Mn3Sn in P6_3/mmc, no. 194
functional: r2SCAN
transverse speed of sound: 2.47 km/s
Debye temp.: 318 K